Calculations on Ni₂Ca₃Ge₇ in Cmmm with DFT-r2SCAN yield an unscreened intraband plasma energy of 4.70 eV, a smallest principal value of unscreened ħω_p of 3.09 eV, a lowest bulk plasmon energy of 15.47 eV, a plasmonic quality factor −ε1/ε2 at 633 nm of 0.37, a solar-weighted absorptance of an optically thick sample of 37 % and a T_lum (film thickness 10 nm) of 30 %.
With DFT-r2SCAN, we obtain for Sc₅As₂Te₂ in Cmce a Sc 3d projected DOS at the Fermi level (states/eV per Sc atom) of 0.74, an As 4s projected DOS at the Fermi level (states/eV per As atom) of 0.009, an As 4p projected DOS at the Fermi level (states/eV per As atom) of 0.061, a Te 5s projected DOS at the Fermi level (states/eV per Te atom) of 0.003 and a Te 5p projected DOS at the Fermi level (states/eV per Te atom) of 0.041.
With DFT-r2SCAN, we obtain for thorium selenite (Th(SeO₃)₂) in Pna2₁ a hull distance of 5 meV/atom, a cohesion energy of 5.08 eV per atom, a density of 5.95 g cm⁻³ and a formation enthalpy with spin-orbit coupling of -1.965 eV per atom.
With r2SCAN shifted to the HSE06 gap, we obtain for CeNa₂F₆ in P321 a refractive index at 589 nm (E ⊥ c) of 1.65 and a refractive index nc at 589 nm of 1.64.
Calculations on Ga₆Pt₃La₂ in P6̄2m with DFT-r2SCAN yield a shortest Pt–Ga distance of 2.53 Å and a shortest La–Ga distance of 3.25 Å.
Calculations on CdPdLi in P3m1 with DFT-r2SCAN yield an average Bader charge of Li of 0.85 e, an average Bader charge of Pd of -0.84 e and an average Bader charge of Cd of -0.01 e.
With DFT-r2SCAN, we obtain for Al₃AuLa₃Ge₂ in P6̄2m a bare plasma frequency ωpl of 2.73 eV, a Fermi velocity vF (rms) of 3.70 ×10⁵ m/s, an interconnect figure of merit ρλ of 26.4 ×10⁻¹⁶ Ω m², a lowest Drude plasma frequency of 2.06 eV, a largest principal plasma frequency of 3.01 eV and an electrical resistivity times electron mean free path (ρ·λ) for transport along the best axis of 23.0 ×10⁻¹⁶ Ω m².
With DFT-r2SCAN, we obtain for GaPtMgCa in Amm2 a heat of formation of -0.78 eV per atom.